Simulation summary

TiCu$_2$SeTe$_2$ [No. 36] (uniaxially strained by -0.5% along [010]) was studied in r²SCAN, where its longest distance from Te to its first shell of neighbours equals 2.911 Å. C$_{12}$H$_8$N$_2$Te$_4$ [No. 2] (under 0.5 GPa) was studied in r2SCAN+D3(BJ), where its longest distance from Te to its first shell of neighbours equals 2.064 Å and its change in volume equals -2.649 %. Cu2Te [Cmcm] was studied in r2SCAN+D3(BJ), where its longest distance from Te to its first shell of neighbours equals 2.542 Å. Within r²SCAN, BiLa$_2$Te [No. 67] ((001) biaxial strain, ε = -0.75%) is found to have a longest distance from Te to its first shell of neighbours of 3.296 Å and a strain normal to the (001) plane of 0.593 %. HgCd$_2$Mg$_3$Te$_6$ [No. 8] (uniaxially strained by -3% along [100]) was studied in HSE06, where its longest distance from Te to its first shell of neighbours equals 2.841 Å and its mean transverse strain equals 1.015 %. Within r2SCAN+D3(BJ), Cu$_4$Sb$_4$Se$_3$STe$_4$ [No. 6] ((001) biaxial strain, ε = -3%) is found to have a longest distance from Te to its first shell of neighbours of 2.600 Å and a strain normal to the (001) plane of 2.498 %. HgCu$_2$SiS$_2$TeSe [No. 1] was studied in HSE06, where its longest distance from Te to its first shell of neighbours equals 2.744 Å. AgTeS$_2$ [No. 31] ((010) biaxial strain, ε = +2%) was studied in r²SCAN, where its longest distance from Te to its first shell of neighbours equals 2.378 Å and its strain normal to the (010) plane equals -1.013 %. Within HSE06, Mg2CdS2Te [Cmc21] is found to have a longest distance from Te to its first shell of neighbours of 2.827 Å. Within HSE06+D3, C$_5$H$_8$Te$_3$ [No. 15] (under 2 GPa) is found to have a longest distance from Te to its first shell of neighbours of 2.162 Å and a change in volume of -16.64 %. Within r²SCAN, ordered Ir$_2$Te$_{1.25}$S$_{1.75}$ [No. 1] ((001) biaxial strain, ε = +2.4%) is found to have a longest distance from Te to its first shell of neighbours of 2.655 Å and a strain normal to the (001) plane of -1.376 %. Within PBEsol, SnSeTe [C2/m] (+0.5% biaxial strain in the (100) plane) is found to have a longest distance from Te to its first shell of neighbours of 3.259 Å and a strain normal to the (100) plane of -0.730 %.